DFT results

1. bare c-TaN(100) (distorted), inhibitor layer of acetic acid (bound by AcOH → C2H3O2* + ½ H2), simulation cell cross-section 1.54 nm²: optB88-vdW//r2SCAN+rVV10 (remark: r2SCAN+rVV10 missed its lab check on layers' densities and losses; its electronic state is in doubt; r2SCAN+rVV10's magnetism here may be an artefact) reaction energy per added molecule (from 0 to 0.6 per nm²) -3.13 eV
2. bare TiN(100), reaction [C5H8N]* + Ru(tmm)(CO)3 → [C5H8N]Ru(tmm)(CO)2* + CO (Ru(tmm)(CO)3 = tricarbonyl(trimethylenemethane)ruthenium) at a full inhibitor layer of pentanenitrile (bound by BuCN → C5H8N* + ½ H2; 2.8 per nm²), 1.78 nm² cell, gas at 10 Pa: transition-state theory on rev-vdW-DF2//r2SCAN+rVV10 (remark: not checked against measurements; with estimated vibrations) log10 of the reverse rate constant in s⁻¹ (250 °C) 10.1, log10 of the reaction probability per collision (250 °C) -17.8
3. W(110) (clean surface), reaction Si2Cl6 → Si2Cl5* + Cl* at a full inhibitor layer of butanethiol (bound by BuSH → C4H9S* + ½ H2; 6.1 per nm²), 1.48 nm² slab cell, gas phase at 10 Pa: transition-state theory on r2SCAN+rVV10 (remark: not checked against measurements; from a constrained structure, not a true saddle; the inhibitors move aside, over an unknown barrier; with estimated vibrations) log10 of the prefactor of the reaction from the adsorbed state in s⁻¹ (400 °C) 12.4, log10 of the rate constant of the reaction from the adsorbed state in s⁻¹ (400 °C) -38.9
4. Ru(0001) (clean surface), bis(cyclopentadienyl)cobalt adsorbed on a full inhibitor layer of (dimethylamino)trimethylsilane (bound by SiMe3(NMe2) → SiC5H14N* + ½ H2; 1.9 per nm²), simulation cell cross-section 1.57 nm²: transition-state theory on rev-vdW-DF2//r2SCAN+rVV10 (remark: not checked against measurements; with estimated vibrations) Arrhenius activation energy of molecular desorption (250 °C) 0.45 eV, log10 of the rate constant of molecular desorption in s⁻¹ (150 °C) 11.0, log10 of the rate constant of molecular desorption in s⁻¹ (250 °C) 12.1, log10 of the rate constant of molecular desorption in s⁻¹ (350 °C) 12.8
5. amorphous HfO2 surface with an OH density of 6.7 nm⁻², tetrakis(dimethylamido)hafnium adsorbed on a full inhibitor layer of benzotriazole (bound by benzotriazole + OH* → C6H4N3* + H2O; 4.2 per nm²), less one molecule per cell,, simulation cell cross-section 1.19 nm²: optB88-vdW//r2SCAN+rVV10 (remark: not checked against measurements; one patch of a glass that a learned potential made) molecular adsorption energy (negative if bound) -1.05 eV
6. amorphous Al2O3 with 7.2 OH per nm², carrying the product of Ru(chd)(CO)3 → Ru(chd)(CO)2* + CO, reaction Ru(chd)(CO)2* + H2 → Ru(chd)(CO)2(H2) (which leaves the surface), 1.11 nm² cell, gas at 10 Pa: transition-state theory on rev-vdW-DF2//r2SCAN+rVV10 (remark: not checked against measurements; one patch of a glass that a learned potential made; the saddle may be that of another motion; the slab has a lower form) log10 of the net rate per site in s⁻¹, ignoring competing reactions (150 °C) -3.4, log10 of the net rate per site in s⁻¹, ignoring competing reactions (250 °C) -2.0, log10 of the net rate per site in s⁻¹, ignoring competing reactions (350 °C) -1.0, log10 of the net rate per site in s⁻¹, ignoring competing reactions (450 °C) -0.2
7. amorphous MoO3 with 4.1 OH per nm² (a model of molybdenum's native oxide), carrying the product of Ru(cymene)(chd) → Ru(cymene)* + chd, reaction Ru(cymene)* + H2 → Ru(H2)* + cymene, simulation cell cross-section 1.46 nm²: HSE06-D3(BJ)//r2SCAN+rVV10 (remark: not checked against measurements; a lower path may exist; from a constrained structure, not a true saddle; one patch of a glass that a learned potential made; the precursor's own reaction is doubtful) transition-state energy (relative to the separated reactants) 0.59 eV
8. bare RuO2(110), reaction HfCl4 → HfCl3* + Cl* at a full inhibitor layer of aniline (bound by aniline → C6H6N* + H*; 1.7 per nm²), 1.18 nm² cell: r2SCAN+rVV10 (remark: an unconfirmed saddle; r2SCAN+rVV10's magnetism here may be an artefact; the inhibitors move aside, over an unknown barrier) reacting Hf-Cl distance at the transition state 2.93 Å, reacting Cl-Ru distance at the transition state 2.51 Å